First-principles data

Formula	Space group	System	Theory	Result
InGaAl4N6	No. 8	V_Al⁰ center (site 2 of 4), 36-atom supercell, referenced to the pure elements	PBEsol	E_f 9.31 eV
YGe2NbO8	I-4	In substituting for Ge (site 1 of 2), 1 in 4	SCAN	net magnetic moment of the simulation cell (spin only) 1 μ_B; largest single-site spin moment (m_max) 0.139 μ_B